HISS run on AgTiF6 (P-1, triclinic), under biaxial strain of +1.5% in the (001) plane, other dimensions fixed finished: net moment = 0.12 μB/atom